Crystal, Symmetry, Case, Theory, Remark, Result
Sc4ZrAg3 intermetallic, P4/mmm, "V_{Zr}⁰ defect, 32-atom cell", r2SCAN+SOC, -, electronic DOS in a window of about ±0.4 eV centered on the Fermi energy 1.069 states/eV per atom
rhodium bismuth sulfide Rh3Bi2S2, I213, "Br_{S} defect, 1 in 8", HSE, "doubtful: the cells may differ in a second way, such as a distortion that only some of them made, so their differences needn't come from the stated change", electronic DOS in a window of about ±0.4 eV centered on the Fermi energy 0.323 states/eV per atom
HgMgSi2As4, I-4, "Te_{As} defect, 1 in 20", GGA-PBEsol, -, ΔE_sub 0.88 eV
cesium rubidium oxide CsRbO, R3m, "(11-20) slab, 10.3 Å film", HSE, -, EA 1.20 eV
monoclinic CaGe2O5, -, "Se_{Ge} defect (6-fold site), 1 in 8", HSE12s, -, calculated largest energy gap near the Fermi level 4.107 eV; calculated gap between the highest occupied and lowest unoccupied levels 4.107 eV
MgRuGa, -, "(110) film, about 14 Å thick, with In for the outermost Ga", HSE, -, WF 4.26 eV
Fe3Co7 intermetallic, P-6m2, "Zn_{Co} defect (site 1 of 4), 4.76% Zn", GGA-PBEsol, -, lattice constant a 2.456 Å; c lattice constant 20.20 Å; average distance from the impurity site to the 12 nearest atoms 2.488 Å; relative change in volume per atom 3.410 %
magnesium mercury zinc telluride MgHg3Zn2Te6, P3m1, "Al_{Hg} defect (site 1 of 3), 1 in 9", PET-OMAD-S+D3(BJ) (machine-learned potential), -, ΔE_sub -0.55 eV
AuCu2 intermetallic, I4/mmm, "(110) slab, 8.6 Å film", WC, -, WF 5.10 eV
Sr2Ni3 intermetallic, P-3m1, -, r²SCAN, -, cell volume per atom 25.0 Å3/atom
tantalum tungsten silicide Ta2W3Si10, C2/m, -, GGA-PBEsol, -, formation energy per atom -0.47 eV atom⁻¹
RuK2Cl4Br2, I4/mmm, -, DFT-LDA, -, electronic DOS in a window of about ±0.2 eV centered on the Fermi energy 0.612 states/eV per atom; spin polarization near E_F -97.41 %; largest on-site spin moment 1.402 Bohr magnetons